First-principles data

MgVAsO6 [Cm, #8] | GGA-PBEsol | ε_∞ (isotropic average): 3.756 | mean long-wavelength refractive index: 1.938